| Formula | Space group | Theory | Bulk modulus [GPa] |
|---|---|---|---|
| ordered Sr0.75Ca0.25O | Cmmm | DFT-PBEsol | 98 |